First-principles data

ZnSnN2 (R3m), started as Cm by r2SCAN+D3(BJ) -> energy relative to the R3m structure 0.13 meV/atom
ZrI$_2$ (P$\bar{3}$m1, #164) by RPA@r2SCAN -> energy relative to the R3m structure 135.2 meV/atom